DFT results

Formula & System & Method & Remark & Zero-point correction to the barrier to permeation [eV] \\
\hline
As2Se3 glass & one Ar atom, bottleneck of one cell, d(center–nearest atom) = 1.71 Å in the unperturbed host, guest–host d_min = 3.07 Å for Ar···As & r2SCAN+rVV10 & not checked against measurements; a learned potential made the glass; a lower path may be missing; the top is approximate, as no saddle converged & 0.01 \\